Computed values

| Compound | Case | Method | Remark | Result |
|---|---|---|---|---|
| Si0.5Ge0.5(100)-(2×1), with one H on each dimer atom | etch step (*Ge)2(*GeH)SiH + HF(g) → (*Ge)(*GeH)SiHF + *GeH (HF breaking the Si-Ge back bond), at the Si that starts bonded to H at 1.49, Ge at 2.38, Ge at 2.39 and Ge at 2.45 Å, whose 2.39 Å bond breaks, 1.22 nm² cell | transition-state theory on RPBE//r²SCAN+rVV10 | r2SCAN+rVV10 missed its lab check on barriers; one random arrangement of the alloy | log10 of the rate of passage through the TS in s⁻¹ per free site from the gas-phase reactant at 1 Torr and 25 °C -22.9; log10 of the rate of passage through the TS in s⁻¹ per free site from the gas-phase reactant at 1 Torr and 250 °C -11.7; log10 of the rate of passage through the TS in s⁻¹ per free site from the gas-phase reactant at 1 Torr and 600 °C -5.6 |
| bare WC(0001), ending in W | etch step SF6(g) → 3 F (each on 1 W) + SF3 (near the surface, with no covalent bond to it), where the SF3 is held as a cation (SF6 breaking its S-F bond), 0.88 nm² cell | transition-state theory on rev-vdW-DF2//r²SCAN+rVV10 | not checked against measurements | lg(r/s⁻¹) per free surface site at 600 °C, starting from the gas at a pressure of 1 Torr 4.5 |
| monolayer MoS2, with one top S in 16 missing | etch step CCl4(g) → CCl3 (near the surface, with no covalent bond to it) + Cl (on 3 Mo) (CCl4 breaking its C-Cl bond), 1.40 nm² cell | transition-state theory on RPBE//r²SCAN+rVV10 | not checked against measurements; the path was followed in a higher electronic state | lg(r/s⁻¹) per free surface site at 25 °C, starting from the gas at a pressure of 1 Torr -15.8; lg(r/s⁻¹) per free surface site at 250 °C, starting from the gas at a pressure of 1 Torr -8.2; lg(r/s⁻¹) per free surface site at 600 °C, starting from the gas at a pressure of 1 Torr -4.0 |
| OH-terminated amorphous SiO2 (4.1 OH nm⁻²) | etch step (*O)2Si(OH)2 + H2O(g) → (*O)Si(OH)3 + *OH (H2O breaking the Si-O back bond; once the site has reacted with 1 H2O), scission of the 1.63 Å bond at the Si with starting Si-O bonds of 1.62, 1.63, 1.63 and 1.64 Å, in-plane cell area 1.45 nm² | transition-state theory on HSE06-D3(BJ)//r²SCAN+rVV10 | r2SCAN+rVV10 missed its lab check on barriers; a higher saddle may lie on the way; one patch of a glass that a learned potential made; one site of one small amorphous model; the surface is metastable, as it has a lower form | log10 of the rate of passage through the TS in s⁻¹ per free site from the gas-phase reactant at 1 Torr and 250 °C -8.8; log10 of the rate of passage through the TS in s⁻¹ per free site from the gas-phase reactant at 1 Torr and 600 °C -4.5; log10(k/s⁻¹) for barrier crossing from the adsorbed state at 25 °C -16.9; log10(k/s⁻¹) for barrier crossing from the adsorbed state at 250 °C -4.3; log10(k/s⁻¹) for barrier crossing from the adsorbed state at 600 °C 2.3 |
| clean (001)-oriented slab of monoclinic HfO2 | etch step CF3I(g) → CF3 (on 1 O) + I (on 2 Hf) (CF3I breaking its C-I bond), in-plane supercell area: 1.06 nm2 | transition-state theory on HSE06-D3(BJ)//r²SCAN+rVV10 | not checked against measurements; the surface is metastable, as it has a lower form | lg(r/s⁻¹) per free surface site at 250 °C, starting from the gas at a pressure of 1 Torr -10.0; lg(r/s⁻¹) per free surface site at 600 °C, starting from the gas at a pressure of 1 Torr -5.5; log10(k/s⁻¹) from the adsorbed state at 25 °C -19.2; log10(k/s⁻¹) from the adsorbed state at 250 °C -5.7; log10(k/s⁻¹) from the adsorbed state at 600 °C 1.6 |
| H-terminated Ge(100)-(2×1) with one H per dimer atom | reaction Ge-H* + BCl3 → Ge-BCl2* + HCl (ligand exchange on a hydrogen-ended surface), 1.28 nm² simulation cell | transition-state theory on ωB97M-V//r²SCAN+rVV10 with a CCSD(T) cluster correction | not checked against measurements | log rate (base 10, s⁻¹ per free site) with the gas at 1 Torr as the initial state, at 100 °C -15.2; log rate (base 10, s⁻¹ per free site) with the gas at 1 Torr as the initial state, at 200 °C -11.6; log rate (base 10, s⁻¹ per free site) with the gas at 1 Torr as the initial state, at 300 °C -9.1; log rate (base 10, s⁻¹ per free site) with the gas at 1 Torr as the initial state, at 400 °C -7.4; log10(k/s⁻¹) from the adsorbed state at 100 °C -6.4; log10(k/s⁻¹) from the adsorbed state at 200 °C -2.2 |
| Si(111) covered by 1 ML H (one per top Si atom) | etch step (*Si)SiF3 + H2O(g) → *SiH + SiF3(OH)(g) (H2O breaking the last Si-Si back bond), in-plane supercell area: 1.15 nm2 | transition-state theory on r²SCAN+rVV10 | this method missed its lab check on barriers | lg(r/s⁻¹) per free surface site at 25 °C, starting from the gas at a pressure of 1 Torr -17.4; lg(r/s⁻¹) per free surface site at 250 °C, starting from the gas at a pressure of 1 Torr -8.9; lg(r/s⁻¹) per free surface site at 600 °C, starting from the gas at a pressure of 1 Torr -4.3; log10(k/s⁻¹) from the adsorbed state at 25 °C -11.1; log10(k/s⁻¹) from the adsorbed state at 250 °C -1.6 |
| chlorine-terminated Si(001)-2×1 surface with one carbon atom just beneath the reaction site | reaction SiH4(g) + Cl* → H* + SiH3Cl(g) (exchange with a surface group; the two bonds swap partners) at a surface Si atom, 2.36 nm² simulation cell | transition-state theory on RPBE//r²SCAN+rVV10 | not checked against measurements | log rate (base 10, s⁻¹ per free site) with the gas at 1 Torr as the initial state, at 400 °C -13.9; log rate (base 10, s⁻¹ per free site) with the gas at 1 Torr as the initial state, at 600 °C -10.1; log rate (base 10, s⁻¹ per free site) with the gas at 1 Torr as the initial state, at 800 °C -7.7; log rate (base 10, s⁻¹ per free site) with the gas at 1 Torr as the initial state, at 1000 °C -6.0 |
| clean Si(001)-2×1 with a single Sn atom immediately beneath the site | reaction SiH3CH3(g) → SiH2CH3* + H* (dissociative adsorption) at the two atoms of one dimer (bare Si and bare Si), 2.36 nm² simulation cell | transition-state theory on r²SCAN+rVV10 | this method missed its lab check on barriers | log rate (base 10, s⁻¹ per free site) with the gas at 1 Torr as the initial state, at 400 °C 3.7; log rate (base 10, s⁻¹ per free site) with the gas at 1 Torr as the initial state, at 600 °C 3.3; log rate (base 10, s⁻¹ per free site) with the gas at 1 Torr as the initial state, at 800 °C 3.1; log rate (base 10, s⁻¹ per free site) with the gas at 1 Torr as the initial state, at 1000 °C 3.0; log10(k/s⁻¹) from the adsorbed state at 400 °C 10.2; log10(k/s⁻¹) from the adsorbed state at 600 °C 10.7 |
| GaN(11-20) clean surface | reaction NH3(g) → NH2* + H* (dissociative adsorption; NH2 goes to the Ga atom and H to the N atom) at two bonded surface atoms (bare Ga and bare N), 1.14 nm² simulation cell | transition-state theory on RPBE//r²SCAN+rVV10 | r2SCAN+rVV10 missed its lab check on barriers | log rate (base 10, s⁻¹ per free site) with the gas at 1 Torr as the initial state, at 700 °C 1.3; log rate (base 10, s⁻¹ per free site) with the gas at 1 Torr as the initial state, at 900 °C 1.5; log rate (base 10, s⁻¹ per free site) with the gas at 1 Torr as the initial state, at 1100 °C 1.7; log10(k/s⁻¹) from the adsorbed state at 700 °C 7.2; log10(k/s⁻¹) from the adsorbed state at 900 °C 8.3; log10(k/s⁻¹) from the adsorbed state at 1100 °C 9.0 |
| TiO2(110) (rutile, fluorinated, terminal F: 5.2 nm⁻², bridging F: 5.2 nm⁻²) | etch step *TiF2 + HCl(g) → *TiF2-Cl + H (on 1 O) (HCl splitting its H-Cl bond), Ti–O = 1.86/1.90/1.90/2.02 Å and Ti–F = 1.97/1.97 Å for one Ti of the site before the step, 1.15 nm² supercell | transition-state theory on r²SCAN+rVV10 | not checked against measurements; a lower path may exist; a surface atom is also pulled from its site; sensitive to the slab's thickness; the surface is metastable, as it has a lower form | lg(r/s⁻¹) per free surface site at 25 °C, starting from the gas at a pressure of 1 Torr -17.4; lg(r/s⁻¹) per free surface site at 250 °C, starting from the gas at a pressure of 1 Torr -9.1; lg(r/s⁻¹) per free surface site at 600 °C, starting from the gas at a pressure of 1 Torr -4.6; log10(k/s⁻¹) from the adsorbed state at 25 °C -11.7; log10(k/s⁻¹) from the adsorbed state at 250 °C -2.1 |
| β-Si3N4(0001) substrate with reactive-site densities of 6.0 NH2/nm² and 6.0 NH/nm² | reaction N-H* + SiH3(NSi2H6) → N-SiH3* + disilazane (first ligand exchange), 1.50 nm² simulation cell | transition-state theory on rev-vdW-DF2//r²SCAN+rVV10 | r2SCAN+rVV10 missed its lab check on barriers; a higher saddle may lie on the way; a lower path may exist | log rate (base 10, s⁻¹ per free site) with the gas at 1 Torr as the initial state, at 100 °C -8.0; log rate (base 10, s⁻¹ per free site) with the gas at 1 Torr as the initial state, at 200 °C -6.5; log rate (base 10, s⁻¹ per free site) with the gas at 1 Torr as the initial state, at 300 °C -5.4; log rate (base 10, s⁻¹ per free site) with the gas at 1 Torr as the initial state, at 400 °C -4.7; log10(k/s⁻¹) from the adsorbed state at 100 °C -0.6; log10(k/s⁻¹) from the adsorbed state at 200 °C 1.9 |
| bare (100) surface of MgO | etch step *Mg + *OH + HBr(g) → *Mg-Br + H2O(g) (HBr turning OH into H2O; once the site has reacted with 1 HBr), lateral cell size: 1.41 nm² | transition-state theory on rev-vdW-DF2//r²SCAN+rVV10 | not checked against measurements; a barrierless path may exist; the products lie above the transition state | log10 of the rate of passage through the TS in s⁻¹ per free site from the gas-phase reactant at 1 Torr and 250 °C -0.3; log10 of the rate of passage through the TS in s⁻¹ per free site from the gas-phase reactant at 1 Torr and 600 °C 1.1; log10(k/s⁻¹) for barrier crossing from the adsorbed state at 25 °C -3.2; log10(k/s⁻¹) for barrier crossing from the adsorbed state at 250 °C 3.8; log10(k/s⁻¹) for barrier crossing from the adsorbed state at 600 °C 7.5 |
| H-terminated Si(001)-(2×1) apart from the reaction site, with one subsurface Sb atom directly below the reaction site | reaction SiHCl3(g) → SiHCl2* + Cl* (dissociative adsorption) at the two atoms of one dimer (bare Si and bare Si), 2.36 nm² simulation cell | transition-state theory on RPBE//r²SCAN+rVV10 | r2SCAN+rVV10 missed its lab check on barriers; a lower path may exist | log rate (base 10, s⁻¹ per free site) with the gas at 1 Torr as the initial state, at 400 °C -3.7; log rate (base 10, s⁻¹ per free site) with the gas at 1 Torr as the initial state, at 600 °C -2.5; log rate (base 10, s⁻¹ per free site) with the gas at 1 Torr as the initial state, at 800 °C -1.6; log rate (base 10, s⁻¹ per free site) with the gas at 1 Torr as the initial state, at 1000 °C -1.1 |